Computed values

formula & symmetry & case & method & theoretical bandgap [eV] \\
\hline
VRh2Ga & I4/mmm & (100) surface, 3.9 Å film & HISS & 0.00 \\
monoclinic Nb2V2C3 (001) surface & C2/m & d_slab = 5.0 Å & HSE03 & 0.00 \\